DFT results

| Compound | Space group | Case | Method | Remark | Result | expt. |
|---|---|---|---|---|---|---|
| Hg2Zn2SeSTe2 | P3m1 | - | rSCAN | - | average volume per atom 28.2 Å3/atom | - |
| SnGe4SeTe4 | Cm | - | r²SCAN+rVV10 | - | lattice constant a 7.239 Å; unit-cell edge length b 4.177 Å; lattice constant c 18.25 Å; density 6.062 g/cm^3; mean nearest-neighbor separation 2.814 Å; interaxial angle β in the conventional cell 97.55 ° | - |
| Co2Ni2GeSi3 | Pm | - | PW91 | - | density of states N(E) averaged over approximately EF ± 0.2 eV 0.389 states/eV per atom | - |
| GeSi5 | Imm2 | at a pressure of 6 GPa | PBEsol | - | lowest ω_opt(Γ) (< 0 if imaginary) 102.2 cm-1 | - |
| TiTa2NbAl12 | Pmmm | - | LDA | doubtful: it includes the strain energy of another functional's geometry | E_f -0.37 eV atom⁻¹ | - |
| Cu3FeSi4 | R3 | - | LDA | - | calculated band gap 0.00 eV | - |
| BaSrBi | Imm2 | -1.2% biaxial strain in the (100) plane | AM05 | - | calculated band gap 0.00 eV | - |
| MoMnNi2 | Pmmm | - | PBEsol | not the ground state | E_f 0.00 eV atom⁻¹ | - |
| Na3Cl2Br | I4/mmm | - | HSE06@PBE | - | calculated band gap 5.89 eV | - |
| Janus SnSSe | - | (0001) plane strained biaxially by +2.4%, remaining dimensions unchanged | PBE+D3(BJ) | - | E_strained − E_unstrained 11.71 meV/atom; direction-averaged in-plane stress σip (positive for tension) 3.079 GPa | - |
| BaAl2HfO6 | P21/m | - | HSE06@PBE | - | calculated direct band gap 4.042 eV | - |
| LiSn2As2 | R-3m | - | PBEsol | - | average volume per atom 22.8 Å3/atom | - |
| Pb6SnS7 | R-3m | at 1.5 GPa | PBE | - | lattice constant a 4.194 Å; lattice constant c 71.92 Å; density 7.212 g/cm^3; mean nearest-neighbor separation 2.960 Å; smallest first-neighbour distance of lead 2.972 Å; longest center-to-vertex distance in the Pb coordination polyhedron 2.980 Å | - |
| Al2PSb | R3m | cell parameters taken from Ga2PSb | r2SCAN | - | mean nearest-neighbor separation 2.442 Å; average of the 4 shortest interatomic distances from the Al site 2.518 Å | - |
| Ge3Si3N8 | Pm | - | PBEsol | - | smallest first-neighbour distance of germanium 1.812 Å; longest center-to-vertex distance in the Ge coordination polyhedron 1.857 Å | - |
| η-Hf3N2 | - | -2% uniaxial deformation along [0001] | PBE | - | lattice constant a 3.235 Å; lattice constant c 22.87 Å; density 13.54 g/cm^3; mean nearest-neighbor separation 2.265 Å; smallest first-neighbour distance of nitrogen 2.257 Å; longest center-to-vertex distance in the N coordination polyhedron 2.278 Å | unstrained Hf3N2 (ε, R-3m): a = 3.206, c = 23.26 Å (X-ray powder diffraction) |